Boltzmann equation in the hybrid HSE06 gives Pb<sub>3</sub>Y<sub>2</sub>Si<sub>3</sub>O<sub>12</sub> (space group No. 176) (temperature: 300) a HSE06 average phonon linewidth-to-frequency ratio at 300 K of 23.3 %.
Boltzmann equation in the hybrid HSE06 predicts that CuGeF<sub>6</sub> (space group No. 2) (temperature: 300) has a HSE06 average phonon linewidth-to-frequency ratio at 300 K of 3.3 % and a κ<sub>C</sub>/(κ<sub>P</sub> + κ<sub>C</sub>) at 300 K (phonon BTE, HSE06) of 9.27 %.
Boltzmann equation in the hybrid HSE06 gives Cu6AlTa7O22 (space group R-3) (temperature: 300) a HSE06 average phonon linewidth-to-frequency ratio at 300 K of 9.5 %.
Boltzmann equation in the hybrid HSE06 gives Y<sub>2</sub>Cu<sub>2</sub>O<sub>5</sub> (space group No. 59) (temperature: 300) a HSE06 average phonon linewidth-to-frequency ratio at 300 K of 2.7 % and a proportion of κ<sub>lat</sub> carried by interband phonon tunnelling at 300 K in HSE06 of 6.00 %.